First-principles data

According to PBE, Pt3Ge3BC (space group Amm2, no. 38) has a D_calc of 9.149 g cm⁻³, a mean nearest-neighbour (NN) spacing of 2.187 Å, a lattice constant a of 2.785 Å, a b lattice parameter of 6.802 Å, a cell parameter along the c axis of 15.82 Å and a Ge-site bond distance averaged over the first neighbor shell of 3.023 Å. At the PBE+D3(BJ) level, NbMoN2Br2 (space group P-6m2, no. 187) shows a D_calc of 6.874 g cm⁻³, a mean nearest-neighbour (NN) spacing of 2.359 Å, a lattice constant a of 3.093 Å, a cell parameter along the c axis of 10.98 Å and an avg. NN distance at the Nb site (6 neighbors) of 2.617 Å. According to PBEsol, PbSi3C2Ge2 (space group P3m1, no. 156) has a D_calc of 5.432 g cm⁻³, a mean nearest-neighbour (NN) spacing of 2.161 Å, a lattice constant a of 3.645 Å, a cell parameter along the c axis of 12.24 Å and an avg. NN distance at the Pb site (4 neighbors) of 2.279 Å. At the PBE level, Y2ScTiO6 (space group I4/m, no. 87) shows a D_calc of 5.059 g cm⁻³, a mean nearest-neighbour (NN) spacing of 2.068 Å, a lattice constant a of 5.499 Å, a cell parameter along the c axis of 7.958 Å and an avg. NN distance at the Y site (8 neighbors) of 2.567 Å. According to PBE, Pb3Si (space group P3m1) has a D_calc of 7.303 g cm⁻³, a mean nearest-neighbour (NN) spacing of 2.803 Å, a lattice constant a of 4.599 Å, a cell parameter along the c axis of 8.067 Å and an avg. NN distance at the Pb site (4 neighbors) of 2.943 Å. At the r2SCAN level, Sr2ZrTiO6 (space group P4/mmm, no. 123) shows a D_calc of 5.164 g cm⁻³, a mean nearest-neighbour (NN) spacing of 2.143 Å, a lattice constant a of 4.052 Å, a cell parameter along the c axis of 8.036 Å and an avg. NN distance at the Zr site (6 neighbors) of 2.052 Å. At the PBEsol level, AgNiSbCl (space group R3m, no. 160) shows a D_calc of 6.944 g cm⁻³, a mean nearest-neighbour (NN) spacing of 2.521 Å, a lattice constant a of 3.418 Å, a cell parameter along the c axis of 22.96 Å and an avg. NN distance at the Sb site (4 neighbors) of 2.519 Å. According to PBE, La2LuAlO6 (space group R-3, no. 148) has a D_calc of 7.409 g cm⁻³, a mean nearest-neighbour (NN) spacing of 2.058 Å, a lattice constant a of 5.717 Å, a cell parameter along the c axis of 13.68 Å and an avg. NN distance at the Lu site (6 neighbors) of 2.175 Å. According to PBEsol, Cs2Pd3Se4 (space group Fddd, no. 70) has a D_calc of 5.888 g cm⁻³, a mean nearest-neighbour (NN) spacing of 2.740 Å, a lattice constant a of 6.408 Å, a b lattice parameter of 11.19 Å, a cell parameter along the c axis of 28.34 Å and an avg. NN distance at the Cs site (17 neighbors) of 3.894 Å. At the PBEsol level, half-Heusler LuNiBi (space group F-43m) (-1.5% biaxial strain in the (001) plane) shows a D_calc of 11.99 g cm⁻³, a mean nearest-neighbour (NN) spacing of 2.710 Å, a shortest Lu–neighbor distance in the first coordination shell of 2.710 Å, a maximum distance from Lu to its first-shell neighbors of 2.710 Å and an ε_zz (z normal to the (001) plane) of 0.825 %. At the PBE level, CoAl2B6 (space group R-3m) (remark: not the ground state) shows a D_calc of 3.954 g cm⁻³, a mean nearest-neighbour (NN) spacing of 1.929 Å, a lattice constant a of 5.177 Å, a cell parameter along the c axis of 9.647 Å and an avg. NN distance at the Co site (12 neighbors) of 2.357 Å. At the r2SCAN+D3(BJ) level, ordered MoS0.5Se1.5 (space group P3m1, no. 156) shows a D_calc of 6.448 g cm⁻³, a mean nearest-neighbour (NN) spacing of 2.485 Å, a lattice constant a of 3.267 Å, a cell parameter along the c axis of 12.84 Å and an avg. NN distance at the Mo site (6 neighbors) of 2.494 Å.